DFT results

KSrRhF6 in P312, +1.5% (11-20) biaxial strain, out-of-plane dimension fixed | DFT (r2SCAN) | calculated bandgap 2.58 eV
InAl2N3 in P3m1, ε_biax = +0.75% in the (10-10) plane | AK13 | average ε∞ 4.903 | long-wavelength index of refraction (isotropic average) 2.214
MgCu2SiTe3Se in Cm | r2SCAN+SOC | mean atomic volume 26.2 A^3/atom
SrNi2Ga3 in P6/mmm | PET-OMat-S (machine-learned potential) (remark: without LO-TO splitting) | ω_max(Γ) 228 cm^-1
SrAl2Se4 in I422 | PBE0 | calculated bandgap 4.70 eV
Ta3NbAsP3 in Cm | DFT-PBEsol | shear modulus (VRH average) 117.6 GPa | Young's modulus (Voigt–Reuss–Hill average) 296.8 GPa | frequency of the highest optical mode at Γ in the computed cell 409.4 cm^-1 | ΔE_mix vs. Cm Nb4AsP3 and Cm Ta4AsP3 0.410 meV per atom | Poisson's ratio from the Hill-averaged bulk and shear moduli 0.262 | polycrystalline P-wave velocity 5.884 km s⁻¹
wolframite-type scandium niobate, [001] axis strained by +2%, remaining dimensions unchanged | r2SCAN+SOC | energy relative to the unstrained structure 4.388 meV per atom | σ_uniaxial (tensile > 0) 5.988 GPa
Ga2Al4P3As3 in P3m1 | PET-OMAD-S (machine-learned potential) | C44 31.60 GPa | Poisson's ratio from the Hill-averaged bulk and shear moduli 0.273 | Vickers hardness predicted by an empirical model 5.812 GPa | polycrystalline P-wave velocity 5.834 km s⁻¹ | S-wave velocity of the polycrystalline material 3.258 km s⁻¹ | ΘD (elastic) 388.0 K
MgScZnNi in F-43m | DFT (r2SCAN) | E_form -0.29 eV/atom
MgAlInS4 in P222 | AM05 (remark: doubtful: it includes the strain energy of another functional's geometry) | E_form -0.92 eV/atom
alpha-tin in Fd-3m, ε_biax = +1.2% in the (001) plane | DFT (r2SCAN) | D(E) averaged from about 0.2 eV below to about 0.2 eV above EF 0.036 states/eV per atom | energy relative to the unstrained structure 2.118 meV per atom | average in-plane stress (σxx + σyy)/2 (tensile > 0) 0.787 GPa
Sr2SnI6 in C2/m, ε_biax = +3% in the (001) plane | rVV10 (remark: without LO-TO splitting) | ω_max(Γ) 136 cm^-1
LiYTe2 in I41/amd | HSEsol+SOC | calculated smallest direct gap 1.097 eV | orientationally averaged effective hole mass (harmonic average) 0.257 mₑ | shear modulus (VRH average) 26.57 GPa | Young's modulus (Voigt–Reuss–Hill average) 65.70 GPa | C11 113.8 GPa | C12 20.19 GPa
Pd2SiGe2 in Cm | DFT (r2SCAN) | D(E) averaged from about 0.2 eV below to about 0.2 eV above EF 0.377 states/eV per atom
LaHfIr2 in P4/mmm | vdW-DF-cx | mean atomic volume 19.4 A^3/atom
VRuIrGa in F-43m | DFT (r2SCAN) | net spin moment 0.25 μB/atom
Ca2Ag3Ga in Cm | hybrid DFT (HSE06) | E_form -0.32 eV/atom
ordered GaSb0.25P0.75 in P-43m | MS-PBEl | E_form -0.28 eV/atom
KRbH2F4 in I422, at 4 gigapascals | DFT (r2SCAN) | static dielectric constant κ 5.4
NbSeS in Pm | HSE06+D3(BJ) | mean atomic volume 19.4 A^3/atom
In4BrCl3 in Cm | DFT-PBEsol | polycrystalline P-wave velocity 2.628 km s⁻¹ | S-wave velocity of the polycrystalline material 1.323 km s⁻¹ | ΘD (elastic) 145.0 K
ordered Sn0.25Ge0.75Te2 in P-4 | PET-MAD-S 1.6 (machine-learned potential) (remark: doubtful: it relaxed to a cell whose proportions differ from the given one's by over 8%) | bulk modulus K 15 GPa
carbon dioxide in P42/mnm | DFT (LDA) | min. optical phonon freq. at Γ (imag. as negative) 125.7 cm^-1
C2HgN2Se2 in P21/c | r2SCAN+D3(BJ) | mean atomic volume 21.2 A^3/atom